At the HSE06 level, Cd substituting for Ag in La2RuAgC (space group P4/mmm) (1 in 6) shows a D(E) averaged from about 0.4 eV below to about 0.4 eV above E_F of 0.402 states/eV per atom.
At the PBEsol level, the (110) face of zircon-type O4ScV (4.8-Å-thick slab) shows a surface energy per unit area of 0.75 J/m2.
According to vdW-DF-C09, the (100) face of CoLaOP (space group P4/nmm) (5.8-Å-thick slab) has a magnetic moment of 0.00 μB/atom.
According to r2SCAN, Ca_Mg in Ba2BiMgO6 (space group Fm-3m) (sublattice concentration 1/4) has a substitution energy E_sub of -0.22 eV.
At the r2SCAN level, half-Heusler HfPbPt shows an a of 6.435 angstrom, a mass density of 14.48 g/cm^3, an average nearest-neighbor distance ⟨d_NN⟩ of 2.786 angstrom and a minimum distance between any two atoms of 2.786 angstrom.
At the LDA level, In_P^× (next to 3 Al and 1 In) in Al3InP2Sb2 (space group P3m1) (vs. pure elements, 32 atoms/cell) (remark: doubtful: it includes the strain energy of another functional's geometry) shows an E_f of 2.29 eV.
According to HSE06, the (110) face of AgAlHfPd (space group F-43m) (13.6-Å-thick slab) has a vacuum work function of 4.21 eV.
According to r2SCAN, CuNiPt7 (space group Imm2) has a D(E) averaged from about 0.4 eV below to about 0.4 eV above E_F of 1.406 states/eV per atom and a ΔH_mix relative to Ni8Cu (I4/mmm) and Pt8Cu (I4/mmm) of -1.829 meV/atom.
At the r2SCAN level, the (010) face of double perovskite Ca2O6OsSc (8.4-Å-thick slab) (remark: not the ground state) shows a magnetic moment of 0.30 μB/atom.
According to HSE06, the (001) face of Rh6Ti5V (space group Immm) (12.1-Å-thick slab) has a theoretical band gap of 0.00 eV.
According to PBEsol, BaPbZr2O6 (space group R3) has a conduction-band effective mass of 1.02 mₑ.
According to r2SCAN+rVV10, Cr substituting for Ta in Ta (space group Im-3m) (1 in 32) has a D(E) averaged from about 0.4 eV below to about 0.4 eV above E_F of 1.206 states/eV per atom.
According to r2SCAN, the (001) face of Cu2OTi3 (space group P4132) (10.0-Å-thick slab) has a D(E) averaged from about 0.2 eV below to about 0.2 eV above E_F of 0.926 states/eV per atom.
At the HISS level, Pb substituting for Sn in SnSe5 (space group C2/m) (1 in 6) (remark: doubtful) shows a theoretical largest energy gap near the Fermi level of 0.755 eV and a theoretical HOMO-LUMO energy gap ΔE_HL of 0.755 eV.
According to r2SCAN, Ni substituting for Mn in KMnF3 (space group Pnma) (1 in 8) (remark: not the ground state) has a substitution energy E_sub of 1.91 eV.
According to r2SCAN+D3(BJ), AlCl6I (space group P21) has an a of 6.084 angstrom, a unit-cell edge length b of 10.92 angstrom and a lattice constant c of 7.022 angstrom.
At the sX-LDA level, Si substituting for Hg in cinnabar-type HgSe (space group P3221) (1 in 12) shows a theoretical largest energy gap near the Fermi level of 0.229 eV and a theoretical HOMO-LUMO energy gap ΔE_HL of 0.229 eV. As measured, undoped HgSe (F-43m) has a band gap of 0.0 eV (zero-gap material).
At the vdW-DF3-opt2 level, the (001) face of Ta5TiW6 (space group Immm) (20.3-Å-thick slab) shows a vacuum work function of 5.01 eV.
According to MACE-MPA-0 (machine-learned potential), NiO4Zn3 (space group Cmmm) (remark: not the ground state) has an incompressibility of 191 GPa.
According to HSE06, the (110) face of O8Sn3Sr2 (space group C2/m) (5.6-Å-thick slab) has a VBM depth below vacuum of 6.33 eV.
At the PBEsol level, Ge_As in AsFO (space group Cc) (sublattice concentration 1/12) (remark: doubtful: differences from other cells or methods may come from unequal k-meshes, smearings or other settings) shows a largest on-site spin moment of 0.722 μB.
According to HSE12, the (101) face of Ba2GaPdRh (space group P4/nmm) (8.5-Å-thick slab) (remark: doubtful: it includes the strain energy of another functional's geometry) has a surface energy per unit area of 0.68 J/m2.
At the HSE06 level, the (100) face of MnNb8 (space group I4/mmm) (14.5-Å-thick slab) shows a D(E) averaged from about 0.2 eV below to about 0.2 eV above E_F of 0.788 states/eV per atom.
According to PBEsol, CdHg2Se2Te (space group Cmc21) has an atomic volume of 30.5 A^3/atom.
According to SevenNet-l3i5 (machine-learned potential), GeNiZr (space group Pnma) has a formation energy from the elements of -0.81 eV per atom.
At the r2SCAN+SOC level, the (001) surface of Ag2In (space group Cmcm) (9.6 Å film) (remark: doubtful: it includes the strain energy of another functional's geometry) shows a surface energy per unit area of 0.67 J/m2.
According to r2SCAN, Hg substituting for Ga (site 2 of 2) in In3Ga2P4As (space group Cm) (1 in 6) has an a of 13.55 angstrom, a unit-cell edge length b of 4.090 angstrom, a lattice constant c of 10.03 angstrom, an avg. dopant–NN distance (4 neighbors) of 2.545 angstrom and a change in cell volume per atom of 1.280 %.
According to r2SCAN, v_F^× in Cs2F4O2Te (space group C2/m) (vs. pure elements, 36 atoms/cell) has an E_f of 4.05 eV.
At the LDA level, MoSb2Y6 (space group P-62m) shows a D(E) averaged from about 0.2 eV below to about 0.2 eV above E_F of 0.777 states/eV per atom.
At the PBEsol level, the (11-20) face of GeHf4N2P (space group P-6m2) (4.9-Å-thick slab) shows a vacuum work function of 3.61 eV.
At the HSEsol level, Mn_Pt in B20 AlPt (space group P213) (6.25% Mn substitution) shows a D(E) averaged from about 0.4 eV below to about 0.4 eV above E_F of 0.113 states/eV per atom, a spin polarization near E_F of -23.70 %, a total magnetization of the cell of 4.556 μB and a largest on-site spin moment of 4.234 μB.
According to PBEsol, Al_Co in CCo2FeSc (space group P4/mmm) (sublattice concentration 1/12) has a substitution energy E_sub of 0.91 eV.